Simulation summary

HSE06 on r2SCAN+rVV10 geometries predicts that wurtzite GaN co-doped with Li (8.33% of cation sites) and Ta (8.33% of cation sites) (relaxed lattice parameters and positions (zero stress), one Ga₄₀Li₄Ta₄N₄₈ SQS, no configurational averaging) (remark: this method missed its lab check) has a theoretical band gap (counting any defect levels) of 2.13 eV.

r2SCAN+rVV10 gives monolayer TiOF₂ in the NbOI₂ structure (polar input structure, geometry optimized) (remark: not checked against measurements; the polar form is unstable; another form is lower than the polar one) a theoretical band gap of 3.32 eV.

HSE06 on r2SCAN+rVV10 geometries gives planar-constrained hexagonal h-ZnO with 4.17% of the cations replaced by Na and 4.17% by B (relaxed lattice parameters and positions (zero stress), one Zn₄₄Na₂B₂O₄₈ SQS, no configurational averaging) (remark: this method missed its lab check) a theoretical band gap (counting any defect levels) of 2.65 eV.

HSE06 on r2SCAN+rVV10 geometries predicts that o-HfO₂ (Pca2₁, polar) with 3.12% of O sites vacant and uncompensated (in its most stable orientation for a coherent match to the (001) plane of the polar polymorph under -2% biaxial strain, Hf₃₂O₆₂ supercell) (remark: not checked against measurements) has a theoretical band gap (counting any defect levels) of 2.16 eV.

HSE06 on r2SCAN+rVV10 geometries predicts that tetragonal (P42/nmc) HfO2 with Sr on 3.12% of the cation sites, compensating vacancies on 1.56% of the O sites and uncompensated vacancies on 3.12% of the O sites (stress-free, one quasi-random Hf31SrO61 cell) (remark: not checked against measurements; the tetragonal cell is distorted, and is tetragonal only on average) has a theoretical band gap (counting any defect levels) of 1.79 eV.

r2SCAN+rVV10 predicts that the tetragonal polymorph of HfO₂ (P42/nmc) with 6.25% of its cation sites taken by Sc and 6.25% by V (relaxed lattice parameters and positions (zero stress), one Hf₂₈Sc₂V₂O₆₄ SQS, no configurational averaging) (remark: not checked against measurements; the tetragonal cell is distorted, and is tetragonal only on average) has a theoretical band gap (counting any defect levels) of 2.70 eV.

HSE06 on r2SCAN+rVV10 geometries gives wurtzite AlN:Zr with 6.25% cation-site substitution and 2.08% of cation sites vacant for charge compensation (0% biaxially strained (0001) film, disorder represented by a single Al₄₄Zr₃N₄₈ SQS, concerted polarization flip through the flat-layered hexagonal structure) a theoretical band gap (at the transition state) of 3.61 eV.

HSE06 on r2SCAN+rVV10 geometries gives ZrO₂ in the antipolar Pbca structure with a cation-site Ce doping level of 12.5% (in-plane cell vectors of the polar phase's (001) plane scaled by 0% biaxial strain, own orientation of lowest energy, one special quasi-random Zr₂₈Ce₄O₆₄ cell) (remark: not checked against measurements) a theoretical band gap (counting any defect levels) of 3.99 eV.

rev-vdW-DF2 gives a bilayer of α-In2Se3-type In2S3 (fourfold side up) on α-In2Se3-type In2S3 (fourfold side down) in AbBcA BaCcB stacking (at -4% biaxial strain, sites lettered from the bottom, anions in capitals) (remark: not checked against measurements; a layer's own planes slip at some shifts, so it may keep its form only by symmetry) a theoretical band gap of 0.96 eV.

PBEsol gives Ga:ZrO₂ in the antipolar Pbca phase, 6.25 cation% Ga, with compensating V_O on 1.56% of O sites (in-plane cell vectors of the polar phase's (001) plane scaled by -1% biaxial strain, own orientation of lowest energy, one special quasi-random Zr₃₀Ga₂O₆₃ cell) (remark: not checked against measurements) a theoretical band gap (counting any defect levels) of 3.61 eV.

r2SCAN gives wurtzite GaN co-doped with Mg (16.7% of cation sites) and Hf (16.7% of cation sites) ((0001) epitaxial film, 0% biaxial strain, alloy modeled by one Ga₃₂Mg₈Hf₈N₄₈ SQS) (remark: the same calculation in HSE06 missed its lab check) a theoretical band gap (counting any defect levels) of 2.10 eV.

HSE06 on r2SCAN+rVV10 geometries gives Pca2₁ HfO₂ with 6.25% Ba on cation sites, compensated by vacancies on 3.12% of O sites (film orientation (111), +2% biaxial strain, single quasi-random Hf₃₀Ba₂O₆₂ supercell, lowest unconstrained path located for switching 32 formula units) a theoretical band gap (at the transition state) of 5.51 eV.

optB86b-vdW gives monolayer MgCl₂ on monolayer GaS in antiparallel AbbA CbA stacking (bottom-up stacking notation, uppercase anions, strained into a commensurate 1×1 cell) (remark: not checked against measurements) a theoretical band gap of 2.46 eV.

HSE06 on r2SCAN+rVV10 geometries gives Al₀.₇₅Sc₀.₂₅N:Zr with compensating cation vacancies, layered hexagonal with the layers fixed flat, cation-site fractions 6.25% Zr and 2.08% vacant (in-plane cell vectors of the wurtzite phase's (0001) plane scaled by 0% biaxial strain, one special quasi-random Al₃₂Sc₁₂Zr₃N₄₈ cell) (remark: this method missed its lab check) a theoretical band gap (counting any defect levels) of 2.66 eV.

LDA predicts that antipolar orthorhombic (Pbca) ZrO2 with La on 6.25% of the cation sites, compensating vacancies on 1.56% of the O sites and uncompensated vacancies on 3.12% of the O sites (stress-free, one quasi-random Zr30La2O61 cell) (remark: not checked against measurements) has a theoretical band gap (counting any defect levels) of 0.37 eV.

HSE06 on r2SCAN+rVV10 geometries gives wurtzite AlN with Li on 4.17% of the cation sites and Si on 8.33% of the cation sites (stress-free, one quasi-random Al42Si4Li2N48 cell, lowest unconstrained path found for polarization reversal in 48 formula units) a theoretical band gap (at the transition state) of 4.50 eV.

HSE06 on r2SCAN+rVV10 geometries gives zinc blende GaN with Be on 16.7% of the cation sites and Ge on 16.7% of the cation sites (stress-free, one quasi-random Ga32Be8Ge8N48 cell) (remark: this method missed its lab check) a theoretical band gap (counting any defect levels) of 3.33 eV.

HSE06 on r2SCAN+rVV10 geometries gives La- and Mo-codoped o-ZrO₂ (Pca2₁), La at 6.25% and Mo at 3.12% of the cation sublattice (zero stress, single Zr₂₉La₂MoO₆₄ SQS, homogeneous polarization switching via the tetragonal phase) a theoretical band gap (at the transition state) of 3.57 eV.

HSE06 predicts that tetragonal (P42/nmc) HfO2 with Sr on 3.12% of the cation sites, compensating vacancies on 1.56% of the O sites and uncompensated vacancies on 1.56% of the O sites (stress-free, one quasi-random Hf31SrO62 cell) (remark: not checked against measurements; the tetragonal cell is distorted, and is tetragonal only on average) has a theoretical band gap (counting any defect levels) of 2.64 eV.

HSE06 on r2SCAN+rVV10 geometries predicts that perovskite BaZrO3 with 1 Ge for Zr in 8 formula units (stress-free, space group Pm-3m) (remark: not checked against measurements; its symmetry isn't settled) has a theoretical band gap of 4.84 eV.

HSE06 on r2SCAN+rVV10 geometries gives polar orthorhombic (Pca21) ZrO2 with Al on 6.25% of the cation sites and compensating vacancies on 1.56% of the O sites, with the dopants filling adjacent cation planes in turn, normal to the polar phase's c axis (stress-free, Zr30Al2O63 cell) (remark: not checked against measurements) a theoretical band gap (counting any defect levels) of 5.48 eV.

r2SCAN+rVV10 gives orthorhombic Hf₀.₅Zr₀.₅O₂ (space group Pbca, antipolar) (in-plane cell vectors of the polar phase's (011) plane scaled by -2% biaxial strain, own orientation of lowest energy, one special quasi-random Hf₁₆Zr₁₆O₆₄ cell) (remark: not checked against measurements) a theoretical band gap of 4.55 eV.

DD-PBE0 on r2SCAN+rVV10 geometries predicts that the perovskite modification of BaTiO₃ (P4mm phase under (001) epitaxial strain to match LaNiO₃) (remark: not checked against measurements) has a theoretical band gap of 3.57 eV.

HSE06 on r2SCAN+rVV10 geometries predicts that non-polar orthorhombic (Pbcn) Hf0.5Zr0.5O2 with N on 3.12% of the anion sites and F on 3.12% of the anion sites (relaxed lattice parameters and positions (zero stress), one Hf₁₆Zr₁₆O₆₀N₂F₂ SQS, no configurational averaging) (remark: not checked against measurements) has a theoretical band gap (counting any defect levels) of 5.42 eV.

r2SCAN gives the tetragonal polymorph of Hf₀.₅Zr₀.₅O₂ (P42/nmc) with 3.12% of its cation sites taken by Mg and 6.25% by Ta (relaxed lattice parameters and positions (zero stress), one Zr₁₅Hf₁₄Ta₂MgO₆₄ SQS, no configurational averaging) (remark: not checked against measurements) a theoretical band gap (counting any defect levels) of 4.44 eV.

HSE06 on r2SCAN+rVV10 geometries gives wurtzite ZnO with Na on 8.33% of the cation sites and Ga on 8.33% of the cation sites (stress-free, one quasi-random Zn40Na4Ga4O48 cell) (remark: this method missed its lab check) a theoretical band gap (counting any defect levels) of 2.28 eV.

HSE06 on r2SCAN+rVV10 geometries predicts that Al₀.₆₇Sc₀.₃₃N in the zinc blende structure with zinc occupying 8.33% of the cation sites and oxygen 8.33% of the anion sites (relaxed lattice parameters and positions (zero stress), one Al₂₈Sc₁₆Zn₄N₄₄O₄ SQS, no configurational averaging) (remark: this method missed its lab check) has a theoretical band gap (counting any defect levels) of 3.74 eV.

r2SCAN+rVV10 gives Sc- and V-codoped o-HfO₂ (Pca2₁), Sc at 9.38% and V at 9.38% of the cation sublattice (relaxed lattice parameters and positions (zero stress), one Hf₂₆Sc₃V₃O₆₄ SQS, no configurational averaging) (remark: not checked against measurements) a theoretical band gap (counting any defect levels) of 1.86 eV.

DD-PBE0 on r2SCAN+rVV10 geometries predicts that a SrTiO₃/SrZrO₃ superlattice (perovskite structure, (110) orientation) (alternating blocks of 1 and 3 cation layers, unstressed cell, SG P21) (remark: not checked against measurements) has a theoretical band gap of 5.10 eV.

optB86b-vdW gives a parallel bilayer of GaSe-type AlS on GaS in AbbA BccB stacking (bottom-up stacking notation, uppercase anions, strained into a commensurate 1×1 cell) (remark: not checked against measurements) a theoretical band gap of 1.85 eV.

PBEsol gives Gd:Hf₀.₇₅Zr₀.₂₅O₂ in the antipolar Pbca phase, 6.25 cation% Gd, with compensating V_O on 1.56% of O sites (relaxed lattice parameters and positions (zero stress), one Hf₂₃Zr₇Gd₂O₆₃ SQS, no configurational averaging) (remark: not checked against measurements; 4f levels left out) a theoretical band gap (counting any defect levels) of 3.84 eV.

rev-vdW-DF2 predicts that a parallel bilayer of GaSe in AbbA BccB stacking (under a vertical pressure of 2 GPa, sites lettered from the bottom, anions in capitals) (remark: not checked against measurements) has a theoretical band gap of 1.23 eV.